Mo2NbIr [P42/mmc] was studied in SevenNet-l3i5 (machine-learned potential), where its elastic tensor component C44 equals 57.53 GPa, its Poisson's ratio (Voigt–Reuss–Hill average) equals 0.366, its isotropic aggregate V_P equals 5.480 km/s, its polycrystalline shear wave velocity equals 2.518 km/s and its θ_D from the mean sound velocity equals 334.0 K.